Cl/Mo3Si(110) (adatom, Si-terminated surface, preadsorbed I at 5.9 nm⁻²), 1.35 nm² cell by rev-vdW-DF2 → shortest bond from adsorbate Cl to surface Si 2.15 Å
atomic chlorine on the Si-terminated (011) surface of PtSi (lattice axes b < a < c), precovered with 4.4 PF3 per nm², 1.58 nm² cell by rev-vdW-DF2 (remark: the layer has a lower arrangement that the search missed; the search may have missed a lower arrangement of the layer) → shortest bond from adsorbate Cl to surface Si 2.12 Å